Calculated properties

Crystal, Symmetry, Case, Theory, Work function φ [eV], experiment
Mg2Ta2C3, "R-3m, no. 166", (0001) slab, LDA, 3.82, -
ScTe3, "P21/m, no. 11", (10-4) slab, vdW-DF-cx, 5.11, -
LuHf2Pt3Sn2Bi, "Cmc21, no. 36", (310) slab, r²SCAN, 3.62, -
PtSbAs, "Pnma, no. 62", (100) slab, r²SCAN, 4.85, -
TiNb2Co2NiSi3, P21/c, "(10-1) surface, no spin", r²SCAN, 4.50, -
Pt2CuIn, "P4/mmm, no. 123", (212) slab, r²SCAN, 4.73, -
TiNiSi-type MnNiSi, -, (013) slab, r²SCAN, 4.59, -
TaMnAl, Cmcm, (100) surface, r²SCAN, 4.08, -
Co9Ga8Sb2, C2/m, (001) surface, r²SCAN, 4.43, -
B27-TiB, -, (102) slab, r²SCAN, 4.20, -
Nb5Pd4Au6, "P42/n, no. 86", (100) slab, r²SCAN, 4.78, -
Sc2Ti12W4B4C17, "R-3m, no. 166", (0001) slab, r²SCAN, 6.75, -
Ni2CrTh4N7, "Immm, no. 71", (015) slab, r²SCAN+rVV10, 3.28, -
ordered Hf0.5Ti1.5S3, "R-3, no. 148", (11-26) slab, r²SCAN+rVV10, 4.21, -
CuAl, Pmma, (011) surface, r²SCAN, 4.51, -
NaY2S3, "P-3m1, no. 164", (01-12) slab, PBEsol, 2.97, -
Cu7Se4, "I41/amd, no. 141", (213) slab, r²SCAN, 5.28, -
SrCaN, "R-3m, no. 166", (01-18) slab, r²SCAN+rVV10, 2.46, -
KSc2ThTe2, P4/mmm, (001) surface, r²SCAN, 2.10, -
CrB-type TaB, -, (111) slab, PBEsol, 4.39, TaB (Cmcm): work function 2.89 eV
La2Pd6B, "R-3m, no. 166", (21-31) slab, r²SCAN, 3.89, -
Hf2TaNbC4, "I-4m2, no. 119", (100) slab, r²SCAN, 3.33, -
Sc6Cu2O, "P21/c, no. 14", (110) slab, r²SCAN+rVV10, 3.30, -
L12 Ni3Si, -, "(221) slab, no spin", r²SCAN, 4.76, -
PtTi8As4Te8, "R-3m, no. 166", (0001) slab, r²SCAN, 4.89, -
Ta3GaGe5, "C2, no. 5", (201) slab, r²SCAN, 4.35, -
Ti3V2As3, "P63/mcm, no. 193", (0001) slab, r²SCAN+rVV10, 3.71, -
AuNb2S4, "R-3m, no. 166", (0001) slab, r²SCAN+rVV10, 5.94, -
RhAs, Pnma, (210) surface, r²SCAN, 5.00, -
Sc2HfTaOs4, "R-3m, no. 166", (11-20) slab, r²SCAN, 4.43, -
NiB, "Pnma, no. 62", "(100) slab, no spin", r²SCAN, 5.00, -
LuNiIn2, "Cmcm, no. 63", "(010) slab, no spin", r²SCAN, 3.44, -